Computed values

Crystal & Symmetry & Case & Method & Remark & Thermopower S with 1e+18 carriers/cm³ at 300 K [uV/K] & Thermopower S with 1e+19 carriers/cm³ at 300 K [uV/K] & Thermopower S with 1e+20 carriers/cm³ at 300 K [uV/K] & Thermopower S with 1e+21 carriers/cm³ at 300 K [uV/K] \\
\hline
Ag$_2$In$_2$Te$_3$S & #5 & holes & r2SCAN with spin–orbit coupling & The undoped crystal's own electrons and holes change the coefficient by 10 μV/K or more up to 10¹⁸ per cm³ at 600 K and up to 10¹⁹ at 900 K, and the second set's often at heavier doping and lower temperature too. Those values, of which some even have their sign reversed, hang on the gap, and on giving electrons and holes the same relaxation time. r2SCAN usually makes a gap too narrow. HSE06 gives these bands a gap of 0.94 eV & 415 & 237 & 117 & 41 \\
SrGaSn & #194 & electrons & HSE06 with spin–orbit coupling & - & -5 & -5 & -7 & -15 \\
Cu$_2$Al$_2$TeS$_3$ & #5 & holes & r2SCAN with spin–orbit coupling & - & 519 & 326 & 173 & 105 \\
SrHfO3 & P4/mbm & electrons & HSE06 with spin–orbit coupling & - & -425 & -236 & -102 & -32 \\
Li$_3$SmBi$_2$ & #164 & holes & r2SCAN with spin–orbit coupling & The undoped crystal's own electrons and holes change the coefficient by 10 μV/K or more up to 10²⁰ per cm³ at 300 K, up to 10²⁰ at 600 K and up to 10²⁰ at 900 K, and the second set's often at heavier doping and lower temperature too. Those values, of which some even have their sign reversed, hang on the overlap, and on giving electrons and holes the same relaxation time. r2SCAN can close a real gap. In the DFT code and without spin-orbit coupling, HSE06 gives these bands no gap & -14 & -13 & -8 & 16 \\
AlSiO3 & P-31m & holes & HSE06 with spin–orbit coupling & - & 510 & 314 & 139 & 48 \\
HgGeSe & #156 & holes & HSE06 with spin–orbit coupling & - & 331 & 245 & 88 & 19 \\
tellurite (TeO$_2$) & - & holes & HSE06 with spin–orbit coupling & - & 534 & 340 & 175 & 78 \\